Relaxed structures from a DFT study of one O atom on free-standing monolayer h-BN with a Stone-Wales defect; the relaxed defect's two sides differ

They can include metastable forms, forms that only their symmetry keeps from distorting, and reference structures, such as a clean host or a free molecule. Many lattices were held, and may come from another functional. Learned potentials proposed many of the starting structures, and made any amorphous part.

A sheet (36 B, 36 N and 1 O atoms), relaxed in r2SCAN+rVV10:
73
Lattice="14.9898 0 0 -7.4949 12.9816 0 0 0 14" pbc="T T F"
N 0.652 4.08 5.715
N 3.171 4.029 5.783
B 1.914 4.768 5.764
N 1.941 1.93 5.869
B 3.189 2.595 5.905
B 0.717 2.676 5.857
N 1.885 6.195 5.912
B -0.609 4.722 5.987
B 4.416 4.713 5.971
N 5.652 3.961 6.118
N 4.392 6.147 6.059
N -0.633 6.167 6.077
B 0.619 6.893 6.065
B 3.137 6.882 6.075
N 4.373 1.821 6.184
N -0.394 1.871 6.231
B 5.643 2.519 6.234
N -1.8 3.915 6.216
B 11.928 4.642 6.342
B 6.907 4.66 6.256
N 6.893 6.101 6.303
B 5.637 6.828 6.266
B -1.88 6.872 6.28
N 0.599 8.325 6.261
N 3.11 8.302 6.305
B 4.261 0.393 6.444
B 1.724 0.637 6.436
N 6.885 1.798 6.424
B 13.249 2.447 6.406
N 8.16 3.933 6.375
N 10.685 3.911 6.45
B 9.421 4.638 6.42
N -3.098 6.101 6.35
N 9.4 6.084 6.443
N -1.908 8.32 6.403
B -0.659 9.041 6.398
B 1.854 9.026 6.382
B 6.833 0.362 6.534
B 8.161 2.494 6.464
B 8.142 6.803 6.464
B 10.638 6.821 6.461
N 5.606 8.246 6.475
B 4.355 8.976 6.535
N -0.68 10.481 6.525
N -1.956 12.65 6.549
N 9.423 1.775 6.607
B 10.71 2.466 6.584
N -4.381 8.27 6.581
B -3.164 9.042 6.559
N -3.215 10.502 6.645
N 1.844 10.456 6.587
B -1.948 11.206 6.577
B 0.587 11.183 6.585
N 0.604 12.623 6.631
N -4.569 12.706 6.615
B 9.384 0.336 6.694
N 0.238 0.646 6.685
N 11.994 1.735 6.7
N 8.118 8.23 6.664
B 6.844 8.914 6.733
B 9.358 8.966 6.77
N 4.331 10.386 6.83
B 3.101 11.147 6.772
B -4.495 11.231 6.81
N 3.144 12.592 6.85
B 11.931 0.295 6.98
N 6.803 10.281 7.125
N -5.663 10.392 7.072
B 5.559 11.037 7.16
N 5.594 12.477 7.386
B 8.048 10.886 7.521
B 7.007 12.784 7.529
O 7.9 12.018 8.285

A sheet (36 B, 36 N and 1 O atoms), relaxed in r2SCAN+rVV10:
73
Lattice="14.9898 0 0 -7.4949 12.9816 0 0 0 14" pbc="T T F"
N 5.615 8.216 5.796
B 4.359 8.947 5.797
N 6.847 10.335 5.81
N 4.34 10.389 5.774
B 5.588 11.067 5.811
B 5.635 6.789 5.934
N 3.106 8.254 5.904
B 6.87 8.914 5.867
N 4.381 6.089 5.977
B 3.125 6.818 5.99
B 1.863 8.992 6.038
B 3.125 11.145 5.994
B 4.401 4.659 6.114
N 1.875 6.124 6.141
N 6.898 6.083 6.063
N 8.129 8.251 6.098
N 1.865 10.437 6.07
N 5.68 12.488 6.056
N 5.654 3.934 6.179
N 3.149 3.963 6.223
B 6.91 4.645 6.181
B 0.622 6.846 6.245
B 8.146 6.806 6.161
N 0.61 8.287 6.184
N 3.184 12.584 6.185
B 9.421 0.32 6.316
B 11.966 0.291 6.311
B 5.66 2.499 6.328
N 8.164 3.927 6.319
B 1.901 4.697 6.291
N 9.392 6.092 6.339
B -0.64 9.011 6.322
B 9.333 9.03 6.325
B 7.947 11.129 6.289
B 0.621 11.157 6.251
N 0.654 12.596 6.321
B 6.895 0.336 6.402
N 6.913 1.776 6.368
N 9.437 1.76 6.419
B 3.168 2.544 6.424
B 8.176 2.485 6.369
B 9.414 4.644 6.401
N -0.623 6.137 6.424
B 10.621 6.842 6.423
N -4.4 8.3 6.429
N -1.896 8.303 6.42
N -0.643 10.452 6.355
N 4.404 1.796 6.455
B 10.702 2.462 6.544
N 10.668 3.917 6.549
N -3.114 6.115 6.505
B -1.878 6.856 6.453
B -3.155 9.03 6.477
N -5.721 10.501 6.473
B -1.898 11.173 6.497
N -1.868 12.613 6.508
B 4.384 0.36 6.632
N 11.973 1.72 6.649
N 0.664 4.016 6.554
B -0.602 4.703 6.577
B 11.904 4.662 6.587
N -3.178 10.479 6.568
B 7.026 12.573 6.596
N 1.936 1.875 6.709
N -1.828 3.945 6.712
B -4.448 11.212 6.701
B 0.714 2.625 6.849
B 13.193 2.491 6.895
N -4.371 12.656 6.94
B 2.022 0.56 7.27
N -0.487 1.95 7.264
N -0.23 0.581 7.56
O 1.026 0.304 8.226

A sheet (36 B, 36 N and 1 O atoms), relaxed in r2SCAN+rVV10:
73
Lattice="14.9898 0 0 -7.4949 12.9816 0 0 0 14" pbc="T T F"
O 0.698 0.277 6.089
N 5.598 8.203 6.167
B 4.345 8.946 6.192
N 4.317 10.381 6.168
N 3.092 8.262 6.346
B 6.853 8.894 6.274
N 6.807 10.299 6.323
B 5.569 11.049 6.297
B 5.631 6.792 6.379
N 1.843 10.445 6.444
B 3.11 11.144 6.375
N 4.381 6.112 6.549
N 6.895 6.082 6.491
B 8.145 6.799 6.548
N 8.119 8.232 6.487
B 1.849 9.004 6.467
N 5.68 12.454 6.543
B 3.128 6.846 6.557
B 0.601 11.17 6.612
N 3.178 12.582 6.569
B 9.417 0.321 6.692
B 11.984 0.263 6.7
N 8.17 3.93 6.743
B 6.914 4.655 6.665
N 9.397 6.087 6.714
N 0.597 8.305 6.658
B -0.658 9.03 6.731
B 9.319 9.013 6.712
N -0.669 10.47 6.698
N 0.639 12.608 6.695
B 6.877 0.348 6.799
B 1.865 0.572 6.815
N 6.911 1.789 6.823
N 9.438 1.763 6.798
B 8.177 2.489 6.791
N 5.661 3.959 6.78
B 9.42 4.645 6.782
B 4.42 4.706 6.803
N 1.887 6.172 6.82
B 10.62 6.843 6.806
B 0.623 6.879 6.832
N -4.405 8.294 6.792
N -1.909 8.316 6.84
B -3.173 9.042 6.832
N -3.207 10.493 6.839
B -1.931 11.193 6.797
B 4.342 0.384 6.933
B 5.665 2.521 6.87
B 10.702 2.465 6.893
N 10.68 3.918 6.909
N -3.113 6.119 6.932
B -1.886 6.875 6.928
N -5.743 10.463 6.886
B 7.882 11.049 6.903
B -4.492 11.219 6.882
N -1.899 12.634 6.85
N -4.452 12.687 6.899
N 11.982 1.726 6.981
N 4.406 1.831 6.984
B 11.904 4.67 7.004
N -0.625 6.163 7.01
B 7.119 12.573 6.994
B 3.204 2.612 7.135
N 3.182 4.043 7.079
B 1.936 4.774 7.085
B 13.165 2.498 7.245
N -1.823 3.949 7.191
B -0.598 4.743 7.21
N 1.955 1.954 7.269
N 0.689 4.101 7.349
B 0.774 2.713 7.509
N -0.48 1.929 7.719
N -0.063 0.726 7.911

A sheet (36 B, 36 N and 1 O atoms), relaxed in r2SCAN+rVV10:
73
Lattice="14.9898 0 0 -7.4949 12.9816 0 0 0 14" pbc="T T F"
N -0.595 1.759 6.193
B 4.396 0.336 6.999
B 6.889 0.332 6.991
B 9.384 0.332 6.988
B 11.875 0.334 6.994
B 1.931 0.353 7.003
B 14.334 0.451 7
N 1.881 1.75 7.004
N 4.383 1.77 7
N 6.885 1.773 6.992
N 9.387 1.771 6.989
N 11.885 1.762 6.994
B 0.573 2.463 7.002
B 3.127 2.49 7.001
B 5.637 2.495 6.995
B 8.141 2.493 6.99
B 10.65 2.487 6.991
B 13.187 2.459 6.997
N -1.847 3.935 6.996
N 0.633 3.936 7.001
N 3.134 3.929 6.999
N 5.635 3.935 6.993
N 8.136 3.936 6.989
N 10.638 3.934 6.99
B 1.871 4.646 6.998
B 11.899 4.643 6.992
B -0.609 4.659 6.996
B 4.381 4.653 6.994
B 6.888 4.655 6.99
B 9.393 4.651 6.989
N -3.105 6.098 6.99
N -0.609 6.106 6.993
N 1.888 6.097 6.993
N 4.388 6.099 6.991
N 6.887 6.102 6.988
N 9.385 6.1 6.988
B -1.857 6.819 6.991
B 0.639 6.82 6.991
B 3.135 6.818 6.991
B 5.636 6.821 6.989
B 8.137 6.817 6.989
B 10.638 6.815 6.99
N -4.359 8.267 6.991
N -1.86 8.266 6.989
N 0.64 8.266 6.987
N 3.141 8.266 6.987
N 5.642 8.271 6.989
N 8.135 8.27 6.99
B -3.105 8.981 6.991
B -0.608 8.984 6.988
B 1.889 8.985 6.986
B 4.388 8.991 6.988
B 6.888 8.989 6.991
B 9.384 8.98 6.993
N -5.61 10.442 6.997
N -3.109 10.428 6.994
N -0.61 10.428 6.987
N 1.889 10.427 6.985
N 4.392 10.434 6.989
N 6.894 10.449 6.995
B -4.346 11.145 6.998
B -1.854 11.149 6.992
B 0.641 11.15 6.986
B 8.135 11.127 6.998
B 3.136 11.151 6.988
B 5.63 11.175 6.994
O -6.837 12.593 7.003
N -4.359 12.585 7.002
N -1.86 12.591 6.995
N 0.638 12.591 6.987
N 3.134 12.587 6.989
N 5.639 12.596 6.997
N -0.599 1.76 7.807
